partially I-substituted Si(111):H (one H per top Si atom, 5.2 H nm⁻² exchanged for I), 1.15 nm² cell; r2SCAN+rVV10; mean net atomic charge (Bader) of added I with 1 Si neighbours -0.52 e; average I–Si bond length of added I bonded to 1 Si 2.463 Å
clean AlN(10-10) surface after uptake of 13.0 Cl atoms/nm², 0.93 nm² cell; r2SCAN+rVV10 (remark: a rebuilt layer, which a real surface needn't reach); mean net atomic charge (Bader) of added Cl with 1 Al neighbours -0.80 e; average Cl–Al bond length of added Cl bonded to 1 Al 2.104 Å
hydroxylated monoclinic HfO2(001), with 7.6 bridging OH per nm², after replacing 1.9 OH per nm² by Cl, 1.05 nm² cell; r2SCAN+rVV10; mean net atomic charge (Bader) of added Cl with 1 Hf neighbours -0.71 e; average Cl–Hf bond length of added Cl bonded to 1 Hf 2.504 Å
α-quartz SiO2(0001) slab with 3.5 HBr adsorbed per nm² of its initially bare, Si–O–Si-bridged face, 1.44 nm² cell; r2SCAN+rVV10 (remark: a rebuilt layer, which a real surface needn't reach); mean net atomic charge (Bader) of added Br with 1 Si neighbours -0.73 e; average Br–Si bond length of added Br bonded to 1 Si 2.206 Å
rutile TiO2 with 7.8 substitutions per nm² (2 Cl for one O) on its originally clean (110) facet, 1.15 nm² cell; r2SCAN+rVV10 (remark: a rebuilt layer, which a real surface needn't reach; sensitive to the slab's thickness); mean net atomic charge (Bader) of added Cl with 1 Ti neighbours -0.48 e; average Cl–Ti bond length of added Cl bonded to 1 Ti 2.200 Å
hydroxylated α-phase Al2O3(0001) with 15.3 bridging OH per nm², after adsorbing 0.7 HF per nm², 1.37 nm² cell; r2SCAN+rVV10 (remark: a rebuilt layer, which a real surface needn't reach); mean net atomic charge (Bader) of added H with 1 O neighbours 0.57 e; average H–O bond length of added H bonded to 1 O 0.958 Å
initially clean Cu(100) after adsorption of 11.8 N atoms per nm², 1.01 nm² cell; r2SCAN+rVV10 (remark: the slab may be too thin); mean net atomic charge (Bader) of added N with 5 Cu neighbours -1.27 e; average N–Cu bond length of added N bonded to 5 Cu 1.838 Å
initially bare Al(100), after adsorbing 18.9 H per nm², 1.27 nm² cell; r2SCAN+rVV10; mean net atomic charge (Bader) of added H with 2 Al neighbours -0.85 e; average H–Al bond length of added H bonded to 2 Al 1.737 Å